Calculated properties

We ran r²SCAN on fcc Ir(110) under a thin melt-quenched TiN layer (layer of 45 atoms per nm², mean of 2 samples, 125 Å² surface cell) (remark: a learned potential made the layer) and found that its mean Ir-N bond length between added atoms and substrate is 2.11 Å and its mean Ir-Ti bond length between added atoms and substrate is 2.80 Å.